Simulation summary

When a single Hf adatom at an A step (with a square microfacet) of Co(0001) is calculated with RPBE, the energy at the lower step edge relative to the terrace is -0.696 eV.